Calculated properties

Crystal & Symmetry & System & Theory & Remark & Result \\
\hline
C$_{16}$H$_{48}$Ge$_4$Tl$_2$P$_2$ & #2 & - & SOGGA & doubtful & hole mass (harmonic mean over directions) 8.651 m_e \\
Rb$_4$NaInLi$_2$Te$_4$ & #121 & - & optB86b-vdW & - & hole mass (harmonic mean over directions) 0.637 m_e \\
Hg3Mg2SeSTe3 & C222_1, no. 20 & - & r2SCAN & - & hole mass (harmonic mean over directions) 0.428 m_e \\
K2CP2 & I4/mmm & - & v2-sregTM & - & hole mass (harmonic mean over directions) 0.930 m_e \\
Cs2InF5 & P4/mmm & - & vdW-DF2 & doubtful & hole mass (harmonic mean over directions) 5.729 m_e \\
SnSi$_3$S$_8$ & #5 & - & N12 & doubtful & hole mass (harmonic mean over directions) 1.801 m_e \\
GaAl$_3$P$_2$Sb$_2$ & #38 & -2% uniaxial deformation along [001] & r2SCAN & - & hole mass (harmonic mean over directions) 0.239 m_e; energy relative to the unstrained cell 2.324 meV/atom; uniaxial stress, positive in tension -1.485 GPa \\
NaZrPO$_5$ & #15 & - & r2SCAN & doubtful & hole mass (harmonic mean over directions) 0.863 m_e \\